According to r²SCAN, the complex formed by O in an interstitial position and O in an interstitial position (O_{i}–O_{i}) in diamond-cubic Ge (Fd-3m, no. 227) (at the measured lattice, charge 0, Cs symmetry, local vibrational mode: the 2nd highest of 4, shared by the defect's O and O) has a mode kinetic energy fraction on the second of the defect's two O atoms of 0.54, a mode kinetic energy fraction on one of the two defect O atoms of 0.36, a fraction of the mode's kinetic energy on a Ge atom 1.77 Å from the defect's O atom of 0.07, a fraction of the mode's kinetic energy on a Ge atom 1.80 Å from the defect's O atom of 0.02 and an angle between ⟨111⟩ and the displacement of the other of the two O atoms in the defect of 0 deg.
According to r²SCAN, the complex formed by a C antisite on the Si site and H in an interstitial position (C_{Si}–H_{i}) in 4H-SiC (4H polytype, charge 0, Cs symmetry, local vibrational mode: the 4th highest of 5, mostly of atoms other than the defect's H and C, in a phonon gap) has a fraction of the mode's kinetic energy on one C atom 1.58 Å from the defect C (largest among 3 such atoms) of 0.57, a fraction of the mode's kinetic energy localized on the defect's C atom of 0.05, an E_kin(atom)/E_kin(mode) for C at 1.58 Å from the defect C (rank 2 of 3 such atoms, largest share first) of 0.04 and a KE_atom/KE_mode for C at 1.58 Å from the defect C (rank 3 of 3 such atoms, largest share first) of 0.03.
At the r²SCAN level, C in an interstitial position (C_{i}) in w-AlN (charge +2, C3v symmetry, local vibrational mode: the only one, mainly a stretch of N-C) shows a fraction of the mode's kinetic energy localized on the defect's C atom of 0.56, a modal KE fraction (N neighbour, 1.19 Å from defect C) of 0.43 and an inclination to the c axis of the motion of the carbon atom in the defect of 0 deg.
According to r²SCAN, Al on Zr's site next to interstitial H in HfZrO4 (Pc) (polar orthorhombic phase, Hf and Zr in alternate (001) planes, charge -2, C1 symmetry, local vibrational mode: the 3rd highest of 3) has a fraction of the mode's kinetic energy localized on the defect's H atom of 0.94 and a modal KE fraction (O neighbour, 2.28 Å from defect H) of 0.03.